K2NaIrH6 (Fm-3m), Ti substituting for Ir, 1 in 4 by MS2 (remark: doubtful: it includes the strain energy of another functional's geometry) → substitutional energy 1.41 eV
MgAgBi (P4/nmm), S substituting for Bi, 1 in 8 by MS0 (remark: doubtful: it includes the strain energy of another functional's geometry) → substitutional energy -0.62 eV